Computed values

KVSe2 (11-20) (No. 194), 8.7 Å thick layer
functional: MACE-MPA-0+D3(BJ) (machine-learned potential)
remark: doubtful: the cells may differ in a second way, such as a distortion that only some of them made, so their differences needn't come from the stated change
surface energy γ: 0.65 J/m^2

Ga4NP2As (010) (No. 8), 5.6 Å thick layer
functional: LDA
E_vac − E_VBM: 5.51 eV

Ba2GeNAs (P21/m)
functional: LDA
remark: doubtful: it includes the strain energy of another functional's geometry
formation energy from the elements: -1.00 eV per atom

CoPd3Zr2Si4 (No. 21)
functional: PBEsol
cell volume per atom: 14.9 A^3/atom

MgAg3Ga3, slab cut parallel to the (10-11) plane, around 13 Å in thickness, indices relative to the ordered structure's axes
functional: PBEsol
remark: doubtful
electronic density of states near the Fermi level (within about 0.2 eV): 0.272 states/eV per atom

YScSb (100) (No. 129), 4.3 Å thick layer
functional: LDA
computed band gap: 0.00 eV

Y2Ni4GaGe3 (No. 115)
functional: LDA
electronic density of states near the Fermi level (within about 0.4 eV): 0.610 states/eV per atom

Hf4In2BN (P-3m1)
functional: HSE06
remark: doubtful: it includes the strain energy of another functional's geometry
formation energy from the elements: -0.80 eV per atom

ordered Rb0.5K0.5CdAs (No. 99), Ba_Rb defect, 1-in-4 replacement
functional: HSE06
computed maximum bandgap in the neighbourhood of the Fermi energy: 0.752 eV
computed HOMO-LUMO gap: 0.000 eV

Rh5CuAl4 (P4/mmm)
functional: SevenNet-l3i5 (machine-learned potential)
remark: without LO-TO splitting
ω_max(Γ): 369 cm-1

Au3Ag2 (No. 83), neutral Ag_i defect, gold-rich, 30 atoms/cell
functional: PET-OMAD-S (machine-learned potential)
formation enthalpy: 3.94 eV

Co2Ni2Cu (No. 164)
functional: HSE06
remark: doubtful: it includes the strain energy of another functional's geometry
formation energy from the elements: -0.01 eV per atom

Ga2AlP2As (No. 25), neutral V_Ga defect (site 4 of 4), 24-atom supercell, referenced to the pure elements
functional: HSE06
remark: doubtful: it includes the strain energy of another functional's geometry
formation enthalpy: 5.34 eV

BaPt2Ga2 (No. 139), neutral Ba_i defect, 25-atom supercell, referenced to the pure elements
functional: PBEsol
remark: doubtful: the cell, or its vacuum, may be too small for this result
formation enthalpy: 2.05 eV

CsAcTe2 (11-20) (No. 166), 7.2 Å thick layer
functional: HSE06
E_vac − E_VBM: 4.27 eV

ordered Zr0.4Ti0.6C (No. 166), neutral V_Zr defect, 40 atoms/cell
functional: r2SCAN
electronic density of states near the Fermi level (within about 0.4 eV): 0.264 states/eV per atom

Ca2LaRuO6 (No. 148), Co_Ru defect, 1-in-4 replacement
functional: r2SCAN
a: 5.899 Å
lattice constant c: 13.76 Å
average bond length at the dopant site (6 nearest neighbors): 1.892 Å
per-atom volume change ΔV/V0: -1.751 %

MgIr2In (No. 123), neutral Mg_Ir defect, 32 atoms/cell
functional: r2SCAN
electronic density of states near the Fermi level (within about 0.4 eV): 0.277 states/eV per atom

MgPt5Ga (No. 123)
functional: PBEsol
electronic density of states near the Fermi level (within about 0.4 eV): 0.767 states/eV per atom

Nb3Mo4 (No. 160), neutral V_Nb defect (site 3 of 3), molybdenum-rich, 28 atoms/cell
functional: HSE06
remark: doubtful: it includes the strain energy of another functional's geometry
formation enthalpy: 4.40 eV

Cs4AlGa3H8 (Cm)
functional: r2SCAN
cell volume per atom: 22.8 A^3/atom

TaO2I (Cmcm), sheet, 2 layers
functional: r2SCAN+D3(BJ)
cleaving energy: 0.27 J/m^2

LaIrGa3 (No. 107)
functional: PET-OMat-S (machine-learned potential)
lowest q = 0 optical phonon frequency ν_opt (minus sign if imaginary): 51.84 cm-1

KAuC2 (No. 123), Cd_Au defect, 1-in-8 replacement
functional: mBEEF
remark: doubtful: it includes the strain energy of another functional's geometry
substitutional energy: 1.82 eV

Pd7InSb2 (No. 139)
functional: PET-MAD-S 1.6 (machine-learned potential)
cell volume per atom: 17.9 A^3/atom

CoNiGe (No. 26), neutral Ni_Ge defect (next to 3 Co and 7 Ni), 24-atom supercell, referenced to the pure elements
functional: PBEsol
formation enthalpy: 1.52 eV

BeCd3SeTe3 (Cm)
functional: PET-OMAD-S (machine-learned potential)
cell volume per atom: 29.3 A^3/atom

orthorhombic LaTaO4, Rh_Ta defect, doped with 12.5% rhodium
functional: PBEsol+DMFT
largest screened d-shell local moment in the paramagnetic phase: 1.234 μB
largest instantaneous d-shell magnetic moment: 1.760 μB

La5SnTe4 (100) (No. 87), 10.2 Å thick layer
functional: HSE06
remark: doubtful: it includes the strain energy of another functional's geometry
surface energy γ: 0.69 J/m^2

Mg4MnNi7 (No. 10), far configuration
functional: HISS
remark: doubtful
spin polarization P close to the Fermi level: -12.25 %
total magnetization of the cell: 15.2 μB

MgZrNi2 (110) (No. 225), 4.4 Å thick layer
functional: LDA
remark: doubtful: it includes the strain energy of another functional's geometry
surface energy γ: 1.64 J/m^2

Sr3Pd2As3 (No. 63)
functional: rev-vdW-DF2
electronic density of states near the Fermi level (within about 0.4 eV): 0.368 states/eV per atom